| Compound | System | Method | Remark | Change in work function on coating [eV] |
|---|---|---|---|---|
| Al(111) (clean surface) | ordered monolayer of the sulfonic acid C8H18O3S (R-SO3H → RSO3* + ½ H2, R = octyl), 4.15 molecules per nm², 2 per cell | optB88-vdW on rev-vdW-DF2 geometries | this kind of calculation missed its lab check; such changes were mostly too negative; noisy by about 0.05 eV; a thicker slab binds a little more weakly | -0.80 |
| Rh(111) (clean surface) | ordered monolayer of the carboxylic acid C5H10O2 (R-COOH → RCOO* + ½ H2, R = butyl), 4.02 molecules per nm², 1 per cell | BEEF-vdW on rev-vdW-DF2 geometries | this kind of calculation missed its lab check; such changes were mostly too negative | -1.38 |
| Au(111) (clean surface) | ordered monolayer of the carboxylic acid C7H6O2 (R-COOH → RCOO* + ½ H2, R = phenyl), 3.43 molecules per nm², 1 per cell | optB88-vdW on rev-vdW-DF2 geometries | this kind of calculation missed its lab check; such changes were mostly too negative; noisy by about 0.05 eV; without the herringbone reconstruction | -0.96 |
| unmodified RuAl (110) surface | ordered monolayer of the carboxylic acid C12H24O3 (R-COOH → RCOO* + ½ H2, R = 11-hydroxyundecyl), 5.32 molecules per nm², 2 per cell | rev-vdW-DF2 | this kind of calculation missed its lab check; r2SCAN+rVV10's magnetism here may be an artefact; such changes were mostly too negative | -0.79 |